Task: estimate the PBEsol on r²SCAN geometries result for solute Pt atoms in ZrN (#225) (rich conditions defined by equilibrium with the elemental solids or by vacancy formation energies falling to zero, other intermetallic or compound phases disregarded) (remark: the same calculation in r2SCAN missed its lab check).
Answer: Zr-rich equilibrium activation enthalpy of diffusion via V_N, with its most stable site as the zero of energy 3.52 eV and equilibrium activation energy Q for diffusion via N vacancies in the N-rich limit, measured from its lowest-energy site 9.66 eV